DFT results

## Ge(100)-(2×1), with one H on each dimer atom, etch step (*Ge)2(*GeH)GeH + MeOH(g) → (*Ge)2(*GeH)Ge(OCH3) + H2(g) (MeOH replacing H), 1.28 nm² cell
r2SCAN+rVV10 results
Ge–O distance of the newly created bond at the product geometry: 1.80 Å

## Si0.5Ge0.5(100)-(2×1), with one H on each dimer atom, etch step (*Ge)2Ge(OH)2 + H2O(g) + H2O(g) → (*Ge)Ge(OH)3 + *GeH + H2O(g) (H2O breaking the Ge-Ge back bond, with a second H2O as the proton's relay; once the site has reacted with 1 H2O), 1.22 nm² cell
r2SCAN+rVV10 results
remark: one random arrangement of the alloy
equilibrium length of the newly formed Ge-O bond in the optimized product structure: 1.79 Å
equilibrium length of the newly formed Ge-H bond in the optimized product structure: 1.53 Å